Compound & Space group & Method & Magnetic moment per atom [μB/atom] \\
\hline
tetragonal Bi₅La₈As & I4̄, No. 82 & r2SCAN+rVV10 & 0.28 \\
tetragonal CuIrNi₂ & P4/mmm, No. 123 & r²SCAN & 0.00 \\
rhombohedral CoMn₃Ta₂ & R3̄m, No. 166 & r²SCAN & 1.25 \\
CaSnVF6 & P-31c & r2SCAN+U & 0.33 \\
Y2Co5Cu5 & Pmmm & r²SCAN & 0.00 \\
tetragonal Rh₂CoFe & I4̄m2, No. 119 & r²SCAN & 1.71 \\
monoclinic Mn₂MgAsO₄ & C2/c, No. 15 & r2SCAN+U & 0.00 \\
monoclinic NpCo₂Rb₂S₄ & C2/m, No. 12 & r²SCAN & 0.11 \\
2H-CrS₂ & - & r2SCAN+rVV10 & 0.00 \\
orthorhombic In₉Ni₄Gd₁₁ & Cmmm, No. 65 & r²SCAN & 0.96 \\
triclinic TiInK₂I₆ & P1, No. 1 & r2SCAN+U+rVV10 & 0.00 \\
rhombohedral ZrRb₆F₁₂ & R3̄, No. 148 & r²SCAN & 0.11 \\
monoclinic Pd₄AgO₈ & C2/m, No. 12 & r²SCAN & 0.00 \\
triclinic ReAu₂Cl₈ & P1̄, No. 2 & r2SCAN+rVV10 & 0.12 \\
tetragonal Al₂PdCo & P4/mmm, No. 123 & r²SCAN & 0.21 \\
cubic V₂CuSe₄ & Fd3̄m, No. 227 & r²SCAN & 0.45 \\
tetragonal Ga₆Ce & P4/nbm, No. 125 & r²SCAN & 0.00 \\
Ba2PuZrO6 & Fm-3m & r²SCAN & 0.00 \\
monoclinic Pt₂Ir₂Co₃ & C2/m, No. 12 & r²SCAN & 1.06 \\
monoclinic ordered Ba₂.₅Sr₂.₅Mg & C2/m, No. 12 & r²SCAN & 0.00 \\
CaCuVTe3 & P21/m & r2SCAN+rVV10 & 0.34 \\
Zr2Mn4P3 & P-62m & r²SCAN & 0.00 \\
triclinic VSc₂FeO₆ & P1, No. 1 & r2SCAN+U & 0.00 \\
cubic PdNi₂Te₄ & Fd3̄m, No. 227 & r²SCAN & 0.06 \\